DFT results

KSiBO4 (P63) by DFT-HSE06 → magnetic moment 0.0 μB/atom
Nb5Co9Ga3Ge2 (P-4) by DFT-r2SCAN → formation energy -0.3 eV/atom
K2Co2O5 (C2/c), transition: Néel by r2SCAN+U fit to orders, mean field → mean-field Néel temperature by the fit to orders 1876 K
RuPdAl2 (Fm-3m) by DFT-r2SCAN → density 8.02 g/cm³, cohesive energy 5.24 eV/atom, states at Fermi level 0.356 per eV per atom
Li2TiO3 (Cmc21) by r2SCAN+U → magnetic moment 0.0 μB/atom
Pb2PtI6 (P21/c) by r2SCAN+rVV10 → formation energy -0.5 eV/atom
CsMgFeTe3 (Cmcm) by r2SCAN+rVV10 → calculated band gap 0.9 eV
BiW3O9 (Cmcm) by DFT-r2SCAN → magnetic moment 0.0 μB/atom
NiTaO4 (P2/c) by r2SCAN+U → calculated least direct gap 0.53 eV
PbO (Cmcm) by DFT-HSE06 → calculated band gap 2.7 eV [experiment: PbO (α, P4/nmm): band gap = 1.96 eV (direct)]
CsSrBi (P63/mmc) by r2SCAN+rVV10 → density 5.91 g/cm³, cohesive energy 2.59 eV/atom
PdPtI4 (C2/c) by r2SCAN+rVV10 → formation energy -0.2 eV/atom
Li3Ru5Si2 (I4/mmm) by DFT-r2SCAN → volume 12 Å³/atom
CdV2O5Cl2 (P21/m) by DFT-HSE06 → calculated least direct gap 1.85 eV
Cs2CoSe2 (Ibam) by r2SCAN+rVV10 → formation energy -1.0 eV/atom
LiLa2FeO6 (R-3) by DFT-r2SCAN → magnetic moment 0.0 μB/atom
stillwellite-type BaBPO5 by DFT-r2SCAN → formation energy -2.9 eV/atom
Tl2PtS3 (P21/m) by DFT-r2SCAN → volume 24 Å³/atom
LiPO3 (Pbcm), start: r²SCAN by GW (G₀W₀@r2SCAN) → calculated band gap 9.8 eV
MoNCl (Pmmn) by r2SCAN+D4 → largest atomic moment 0.52 μB, magnetisation 0.00 T, size of the spin polarisation at Fermi level 0.0 %, lead of parallel spins over the best other order -53 meV per magnetic atom
MoAs2P6 (C2/m) by DFT-r2SCAN → calculated band gap 0.0 eV
FeCrS3 (Pnma) by r2SCAN+rVV10 → volume 18 Å³/atom
cubic CsPbBr3 (Pm-3m) by HSEsol → formation energy -1.4 eV/atom
Rb2NaIrH6 (Fm-3m) by DFT-HSE06 → calculated band gap 3.6 eV